DFT results

compound	symmetry	theory	result
Na$_{3}$SbS$_{2}$Se$_{2}$	Fmm2	HSE06 hybrid DFT	computed energy gap 2.47 eV
Zn$_{2}$Ba$_{2}$SiGe	P$\bar{6}$m2	HSE06 hybrid DFT	wavenumber of the lowest-lying optical phonon at the Brillouin zone centre (negative if imaginary) 66.08 cm^-1